First-principles data

compound; symmetry; functional; remark; magnetic moment per atom [μ_B/atom]
Mg2Cr2MnO8; Pmn21; r²SCAN; -; 0.54
Zr3Co3GeSi2; P-62m; WC; doubtful; 0.09